Computed values

| Formula | Space group | Functional | Contrast for dense lines and spaces on the mask [%] | two-pitch best-focus delta of the mask [nm] |
|---|---|---|---|---|
| OsSb3Ta | P-4c2, #116 | Meep, on r2SCAN with the gap of HSE06 | 91.5 | 9.3 |